According to HSE06, a neutral vacancy on the iridium sublattice (site 1 of 2) in hexagonal TaWIr6 in P-6m2, hexagonal (pure-element reservoirs, 24-atom supercell) (remark: doubtful: it includes the strain energy of another functional's geometry) has a formation energy of 3.27 eV. According to GAM, a neutral O vacancy in AcScO3 in R-3c (40-atom cell, from the pure elements) (remark: doubtful: it includes the strain energy of another functional's geometry) has a formation energy of 5.62 eV. According to r2SCAN, a neutral silver antisite on the indium site in tetragonal AgInGa2 in P4/mmm, tetragonal (pure-element reservoirs, 32-atom supercell) has a formation energy of 0.12 eV. According to PBEsol, a neutral copper antisite on the yttrium site in tetragonal YCu4P2 in P42/mnm, tetragonal (pure-element reservoirs, 28-atom supercell) has a formation energy of 4.27 eV. According to HSE06, a neutral H interstitial in Ge7Si7C2 in Cm (32-atom cell, from the pure elements) (remark: doubtful: it includes the strain energy of another functional's geometry) has a formation energy of 0.18 eV. At the PBEsol level, a neutral vacancy on the oxygen sublattice (site 4 of 4) in orthorhombic SrGa4O7 in Pmn21, orthorhombic (pure-element reservoirs, 48-atom supercell) shows a formation energy of 4.23 eV. At the r2SCAN+D3(BJ)+SOC level, a neutral Ag vacancy (next to 7 Ag and 3 Se) in CsAg3Se2 in C2/m (36-atom cell, from the pure elements) (remark: doubtful: it includes the strain energy of another functional's geometry) shows a formation energy of 0.78 eV. At the PBEsol level, a neutral vacancy on the aluminum sublattice (next to 6 Al, 2 Pd and 6 Ru) in orthorhombic Ru3PdAl4 in Pmmm, orthorhombic (pure-element reservoirs, 32-atom supercell) shows a formation energy of 4.32 eV. At the PBEsol level, a neutral vacancy on the oxygen sublattice (next to 1 Ge, 1 Hf and 1 Si) in orthorhombic HfGeSi2O8 in Immm, orthorhombic (pure-element reservoirs, 36-atom supercell) shows a formation energy of 4.26 eV. At the rMS-RPBEl level, a neutral Ra vacancy in RaSr2F6 in I4/mmm (36-atom cell, from the pure elements) (remark: doubtful: it includes the strain energy of another functional's geometry) shows a formation energy of 12.39 eV. According to r2SCAN, a neutral Sr interstitial in SrPtTeO6 in P312 (27-atom cell, from the pure elements) has a formation energy of -1.94 eV. According to r2SCAN, a neutral tin self-interstitial in cubic AgSnBi in F-43m, cubic (pure-element reservoirs, 24-atom supercell) has a formation energy of 1.44 eV. At the PET-OMat-S (machine-learned potential) level, a neutral vacancy on the titanium sublattice (site 3 of 3) in hexagonal MgTi5 in P-6m2, hexagonal (titanium-rich, 24 atoms/cell) shows a formation energy of 1.73 eV. At the PBEsol level, a neutral vacancy on the lanthanum sublattice in tetragonal La2Mn3ZnGe4 in P-4m2, tetragonal (pure-element reservoirs, 30-atom supercell) shows a formation energy of 4.17 eV. According to r2SCAN+SOC, a neutral vacancy on the aluminum sublattice (site 2 of 4) in monoclinic Sr3CaAl8 in Cm, monoclinic (pure-element reservoirs, 36-atom supercell) (remark: doubtful: it includes the strain energy of another functional's geometry) has a formation energy of 1.23 eV. At the r2SCAN level, a neutral titanium self-interstitial in tetragonal Ti5Pd in P4/mmm, tetragonal (titanium-rich, 24 atoms/cell) shows a formation energy of 2.95 eV. According to rev-vdW-DF2, a neutral vacancy on the tantalum sublattice (next to 8 Ta) in tetragonal Ti2Ta5Nb in I4/mmm, tetragonal (pure-element reservoirs, 32-atom supercell) (remark: doubtful: it includes the strain energy of another functional's geometry) has a formation energy of 2.66 eV. According to r2SCAN+D3(BJ), a neutral vacancy on the zinc sublattice (site 2 of 4) in trigonal MgZn2S2Se in P3m1, trigonal (pure-element reservoirs, 48-atom supercell) has a formation energy of 4.51 eV. According to OFR2, a neutral vacancy on the tellurium sublattice in monoclinic CsAuTe2Se in C2/c, monoclinic (pure-element reservoirs, 40-atom supercell) (remark: doubtful: it includes the strain energy of another functional's geometry) has a formation energy of 0.49 eV. At the r2SCAN level, a neutral S vacancy (next to 4 Cd) in Cd5ZnS2Te4 in P1 (24-atom cell, from the pure elements) shows a formation energy of 2.93 eV. At the PBEsol level, a neutral aluminum antisite on the antimony site (next to 1 Al and 3 Ga) in monoclinic Ga5Al3As6Sb2 in Pm, monoclinic (pure-element reservoirs, 32-atom supercell) (remark: doubtful) shows a formation energy of 1.68 eV. According to PET-MAD-S 1.6 (machine-learned potential), a neutral Y vacancy (3-fold site) in Y5Ir2Sb in Fmmm (32-atom cell, from the pure elements) has a formation energy of 2.69 eV. At the LDA level, a neutral Rb interstitial in CsRbHgF6 in P3m1 (27-atom cell, from the pure elements) (remark: doubtful: it includes the strain energy of another functional's geometry) shows a formation energy of -4.65 eV. According to PBEsol, a neutral vacancy on the titanium sublattice in epsilon-dititanium nitride in P42/mnm, tetragonal (titanium-rich, 24 atoms/cell) has a formation energy of 4.11 eV.